First-principles data

* 4H-SiC (P63mc), Ca on Si's site, 4H polytype, charge +1, spin 3/2, on the quasi-cubic site of Si, about Cs symmetry, nucleus: Si with 4 C at 1.83 to 1.89 Å, 3.85 Å from the atom with the most spin, mean of 4 alike: HSE06 (remark: a state with opposed spins is lower; the ground state is unsure; the isotropic part lacks core polarization) ²⁹Si HFC Axx (principal value of smallest magnitude) 7.24 MHz, ²⁹Si principal hyperfine coupling constant (intermediate in magnitude) 7.68 MHz, ²⁹Si HF tensor principal value Aii (largest in magnitude) 7.98 MHz